Computed values

According to phonons alone in r²SCAN, at 300 K, Ti$_{4}$MoC$_{5}$ (space group R$\bar{3}$m, rhombohedral) has an electron mean free path λ at 300 K (r2SCAN, with any SOC correction) of 6.8 nm and a ρ$_{ph}$(300 K) from r2SCAN with any SOC correction of 37.63 μΩ cm. According to HSE06 with spin-orbit coupling where it matters, at 300 K, chalcopyrite MgSnP$_{2}$ has a conduction-band DOS effective mass from HSE06 of 0.17 m₀. According to HSE06 with spin-orbit coupling where it matters, over all directions, half-Heusler titanium nickel stannide has an electron effective mass m* of 0.60 m₀. Measurements on TiNiSn (F-43m) find an electron mass of 1.9 m_e (half-Heusler, polycrystal, 1.3e+19 carriers per cm³, 298 K, density-of-states, derived from Seebeck coefficient and carrier density, minor Ti6Sn5 and Sn phases, Seebeck and Hall). According to r2SCAN, the CdZn$_{2}$S$_{3}$ (22$\bar{1}$) surface (space group Cc, monoclinic) (remark: may be polar) has a surface energy of 0.68 J/m^2. At the HSE06 level, KVO$_{2}$(SO$_{4}$)·H$_{2}$O (space group P2$_{1}$/c, monoclinic) shows a net spin moment of 0.00 μB/atom. According to strained cells' levels (r²SCAN, without spin-orbit coupling), SbPO$_{4}$ (antimony orthophosphate) (space group P2$_{1}$/m, monoclinic) has a DP constant for holes of 2.6 eV. At the PBEsol, with the gap widened to HSE06's level, chalcopyrite copper aluminum selenide shows a high-frequency dielectric constant with the band gap corrected to the HSE06 value of 6.4 and a static dielectric constant with the band gap corrected to the HSE06 value of 8.4. At the G₀W₀@r²SCAN level, wurtzite-kesterite Ag$_{2}$ZnSiS$_{4}$ shows an electron Fermi-surface complexity factor from one-shot GW of 1, a G₀W₀ conduction-band effective mass in the light-mass direction of 0.20 m₀, a G0W0 electron effective mass along the heaviest direction of 0.24 m₀, an assured G₀W₀ conduction-band complexity factor of 1 and an assured DOS mass m$_{d}$* for electrons from G₀W₀ of 0.21 m₀. According to r²SCAN+rVV10, SiTe$_{2}$ (silicon ditelluride) (space group C2/c, monoclinic) has a bulk modulus of 21 GPa. At the r²SCAN+rVV10 level, NaSbP$_{2}$S$_{6}$ (space group P2$_{1}$, monoclinic) shows a theoretical density of 2.92 g/cm3, an energy relative to the most stable decomposition products of 8 meV atom⁻¹ and a cohesion energy of 3.48 eV/atom. At the HSE06, on the structure from r²SCAN+rVV10, of the electrons alone, at long wavelengths level, Ga$_{5}$As$_{3}$Se$_{3}$ (space group Pmm2, orthorhombic) shows a Δn (HSE06) of 0.030 and a n$_{HSE06}$ of 2.903. According to r²SCAN+U, Li$_{2}$FeInO$_{4}$ (space group I$\bar{4}$m2, tetragonal) has a largest atomic magnetic moment of 3.96 Bohr magnetons, a magnetization of 0.00 T and a min(E$_{non}$-FM) − E$_{FM}$ of -174 meV per magnetic atom.